First-principles data

crystal & space group & functional & result \\
\hline
At6 K2 Ti1 & Fm$\bar{3}$m & r2SCAN+rVV10 & theoretical minimum direct band gap 0.67 eV; theoretical SOC-corrected band gap 0.40 eV; theoretical smallest direct gap including spin–orbit coupling (SOC) 0.46 eV \\
BiZrHfP & No. 187 & r2SCAN & volume-specific absorption cross-section σ$_{abs}$/V of a small sphere in H₂O (400–700 nm) 12 μm²/μm³; volume-specific absorption cross-section σ$_{abs}$/V of a small sphere in H₂O (700–1350 nm) 5.6 μm²/μm³ \\
Ga$_2$MnV & No. 123 & r2SCAN & Re(ε) at 633 nm 4.0; imaginary relative permittivity (2nk) at 633 nm 16 \\
NbOI2 & C2 & r2SCAN+rVV10 & linear pressure coefficient of E$_g$ -54.4 meV/GPa; theoretical band gap volume deformation potential 1.30 eV; theoretical hydrostatic deformation potential of the lowest direct gap (dE/d ln V) 1.31 eV; inverse volume compressibility 23.9 GPa \\
CdHg$_2$S$_3$ & No. 9 & r2SCAN+rVV10 & elastic modulus c$_{11}$ 86.3 GPa; elastic modulus c$_{12}$ 52.5 GPa; elastic modulus c$_{13}$ 47.8 GPa; elastic modulus c$_{22}$ 86.4 GPa; elastic modulus c$_{23}$ 48.0 GPa; elastic modulus c$_{33}$ 91.7 GPa \\
Cu$_2$Ca$_3$Si$_3$ & No. 63 & r2SCAN & volume 20.9 Å³ per atom \\
RhZnCa$_2$O$_5$ & No. 36 & r2SCAN & magnetization 0.11 T; spin polarization at E$_F$ -100 % \\
Ca2Pd6GeB & R-3m & r2SCAN & bare intraband plasma frequency ħω_p 3.84 eV; lowest of the three principal unscreened plasma energies 3.29 eV; lowest bulk plasmon energy 8.72 eV; absorptance averaged over the solar spectrum in the opaque limit 42 %; VLT (10 nm film) 27 %; width of the hyperbolic region 0.00 eV \\
Ru$_3$Hf$_2$Sb$_2$ & No. 160 & r2SCAN & number of 5d electrons per hafnium atom in filled states 3.0; occupied Hf 5d band center relative to the valence band maximum -2.97 eV; number of 4d electrons per ruthenium atom in filled states 7.6; occupied Ru 4d band center relative to the valence band maximum -2.71 eV; number of 5s electrons per antimony atom in filled states 1.4; occupied Sb 5s band center relative to the valence band maximum -10.90 eV \\
C$_{24}$H$_{20}$N$_4$ & No. 121 & r2SCAN+rVV10 & effective mass of electrons 9.30 m_e \\
ZnPaBaP$_3$ & No. 11 & r2SCAN+rVV10 & electric field gradient V$_{zz}$ at Zn 1.09 ×10²¹ V/m²; asymmetry parameter of the electric field gradient at Zn 0.43; absolute value of the nuclear quadrupole coupling constant of zinc 3.21 MHz; highest Zn NQR frequency 0.932 MHz \\
SrAu3Sn & I4mm & r2SCAN & average net Bader charge per Sr atom 1.51 e; average net Bader charge per Au atom -0.66 e; average net Bader charge per Sn atom 0.48 e \\